DFT results

- VMo7 in P4/mmm: r2SCAN meta-GGA cell volume per atom 15.3 A^3/atom